Computed values

We ran hybrid DFT (HSE06) on the (100) surface of AgInSe2 in Pna21 (14.6 Å film) and found that its computed minimum direct band gap is 1.479 eV. As measured, bulk AgInSe2 (chalcopyrite, I-42d) has a band gap of 1.24 eV.